Simulation summary

Calculations on a magnesium substitutional on silicon (Mg_Si) in zinc-blende GeSi in F-43m, #216 (chemically ordered model, uncharged defect, 2 unpaired e⁻) with PBEsol (partly with r²SCAN force constants) + T-matrix (remark: not checked against measurements; leaves out scattering by the defect's spin or reorientation; the change in the bonds probably reaches beyond the atoms calculated; rough, as its electronic state depends on the k-points; the real, disordered material conducts heat much less well) yield a frequency of the lowest phonon-scattering resonance, sharp or broad, determined from scattering phase shifts of 1.8 THz.
Calculations on a vanadium substitutional on carbon in 4H-SiC (4H polytype, quasi-cubic C site, neutral charge state with 3 unpaired electrons, V relaxed off-site into an interstitial–vacancy-like pair) with HSE06 (partly with r²SCAN force constants) + T-matrix (remark: not checked against measurements; leaves out scattering by the defect's spin or reorientation; from a small supercell, whose images affect the defect strongly) yield a frequency of the lowest phonon-scattering resonance, sharp or broad, determined from scattering phase shifts of 5.9 THz.
Calculations on interstitial chromium (Cr_i) in GaAs (defect charge +1, spin magnetic moment 5 μB) with HSE06 (partly with r²SCAN force constants) + T-matrix (remark: not checked against measurements; the defect's scattering is probably a little low; a charged defect's resonance can depend on the cell's size; leaves out scattering by the defect's spin or reorientation) yield a frequency of the lowest phonon-scattering resonance, sharp or broad, determined from scattering phase shifts of 3.6 THz.